DFT results

HSE06 on r2SCAN geometries predicts that a Ga atom (bonded to 5 O; to 4 O without the defect; 2.63 Å from the defect) at interstitial H (charge +1; as a hydroxyl; nearest metals Ga at 2.4 Å, Zn at 2.6 Å, Ga at 2.6 Å, Zn at 3.1 Å and Ga at 3.1 Å) in amorphous oxide of Ga and Zn in the atomic ratio 5:1 (remark: such values missed their lab check; a learned potential made the glass; includes a lasting rearrangement of the glass) has a ⁷¹Ga QCC (C_Q) of 12.1 MHz.
LAK on r2SCAN geometries gives a Ga atom (bonded to 4 O; 3.87 Å from the defect) at an O vacancy holding one H (charge -1; as H on metal; the missing O was bonded to 1 Ga and 2 Zn; nearest metals Ga at 1.8 Å, Zn at 1.9 Å, Zn at 2.5 Å, Ga at 2.9 Å and Zn at 3.4 Å) in amorphous In-Ga-Zn oxide (In:Ga:Zn = 1:3:6) (remark: such values missed their lab check; a learned potential made the glass; it may ionize in a larger cell; metals trap two of the electrons, and in HSE06 such forms are almost never as stable as charge +1; the sign means little, as η is near 1) a ⁷¹Ga QCC (C_Q) of -14.9 MHz.
DFT-r2SCAN predicts that a Ga atom (bonded to 4 O; 3.67 Å from the defect) at an O vacancy holding one H (charge +1; as H on metal; the missing O was bonded to 4 In; nearest metals In at 2.0 Å, In at 2.3 Å, In at 2.4 Å, In at 2.5 Å and In at 3.3 Å) in amorphous oxide of In and Ga in the atomic ratio 2:1 (remark: such values missed their lab check; a learned potential made the glass; includes a lasting rearrangement of the glass) has a ⁷¹Ga QCC (C_Q) of 13.4 MHz and an asymmetry parameter η of the electric field gradient tensor of 0.43.
DFT-r2SCAN predicts that a Ga atom (bonded to 4 O; 3.59 Å from the defect) at an O vacancy holding one H (charge +1; as H on metal; the missing O was bonded to 2 In, 1 Ga and 1 Zn; nearest metals Ga at 2.1 Å, In at 2.2 Å, Zn at 2.3 Å, In at 2.9 Å and Ga at 3.5 Å) in amorphous phase of In-Ga-Zn-O with 2:3:1 cation stoichiometry (remark: such values missed their lab check; a learned potential made the glass) has a ⁷¹Ga QCC (C_Q) of -15.5 MHz and an asymmetry parameter η of the electric field gradient tensor of 0.13.
LAK on r2SCAN geometries predicts that a Ga atom (bonded to 4 O; 3.65 Å from the defect) at an O vacancy holding two H (charge +2; as one H on metal and a hydroxyl; the missing O was bonded to 1 In, 1 Ga and 1 Zn; nearest metals Ga at 2.1 Å, Zn at 2.2 Å, In at 2.7 Å, Ga at 2.8 Å and Zn at 3.1 Å) in amorphous In-Ga-Zn oxide (In:Ga:Zn = 1:4:1) (remark: such values missed their lab check; a learned potential made the glass) has a ⁷¹Ga QCC (C_Q) of -11.1 MHz.
LAK on r2SCAN geometries gives a Ga atom (bonded to 4 O; 3.57 Å from the defect) at an O vacancy (charge 0; the missing O was bonded to 4 Zn; nearest metals Zn at 1.5 Å, Zn at 1.7 Å, Zn at 2.4 Å, Zn at 2.9 Å and Zn at 3.0 Å) in amorphous oxide of Ga and Zn in the atomic ratio 1:5 (remark: such values missed their lab check; a learned potential made the glass; includes a lasting rearrangement of the glass; the sign means little, as η is near 1) a ⁷¹Ga QCC (C_Q) of 14.8 MHz.
HSE06 on r2SCAN geometries gives a Ga atom (neighbours O at 1.80, 1.80, 1.87 and 1.88 Å; nearest metal Zn at 2.73 Å; 3.31 Å from the defect) at interstitial H (charge +1; as a hydroxyl; nearest metals Zn at 2.4 Å, Zn at 2.4 Å, Zn at 2.6 Å, Ga at 2.7 Å and Zn at 2.7 Å) in amorphous Ga-Zn oxide (Ga:Zn = 1:1) (remark: such values missed their lab check; a learned potential made the glass; includes a lasting rearrangement of the glass) a ⁷¹Ga QCC (C_Q) of -21.4 MHz and an asymmetry parameter η of the electric field gradient tensor of 0.21.
DFT-r2SCAN gives a Ga atom (bonded to 5 O; 3.51 Å from the defect) at interstitial H (charge +1; as a hydroxyl; nearest metals Ga at 2.4 Å, Ga at 2.5 Å, Ga at 2.5 Å, Ga at 2.6 Å and Ga at 3.0 Å) in amorphous Ga2O3 (remark: such values missed their lab check; a learned potential made the glass) a ⁷¹Ga QCC (C_Q) of -22.1 MHz and an asymmetry parameter η of the electric field gradient tensor of 0.41.